Calculated properties

Crystal; System; Theory; Remark; log10 of the Co(0001)/SiOCH uptake rate ratio at 250 °C; log10 of the Co(0001)/SiOCH uptake rate ratio at 350 °C
clean Co(0001) vs. SiOCH modelled as methylated a-SiO2 with 2.8 Si-CH3/nm² and 1.4 OH/nm²; "initial uptake of bis(ethylcyclopentadienyl)ruthenium after the inhibitor (dimethylamino)trimethylsilane (100 Pa; a layer with a one-molecule gap in each cell wherever it stays, which leaves SiOCH with none), 10 Pa precursor partial pressure"; transition-state theory on rev-vdW-DF2//r²SCAN+rVV10 (no better than guessing on published processes); "this method missed its lab check on sticking probabilities; first steps on ideal surfaces, not a film's selectivity; one patch of a glass that a learned potential made; the slab may have a lower form; this approach missed its lab check on selectivity; uptake on Co(0001) is rough; uptake on SiOCH may be too high"; 16.6; 13.3